## pristine (10-10) facet of hexagonal wurtzite ZnO, etch step SOCl2(g) → Cl (on 2 Zn) + SOCl (on 1 O and 1 Zn), with the surface's Zn-O formed, and Zn-O parted (SOCl2 breaking its S-Cl bond), 1.34 nm² supercell
r2SCAN+rVV10 results
remark: a lower product lies off this path
ΔZPE_rxn (separated reactants → product): 0.03 eV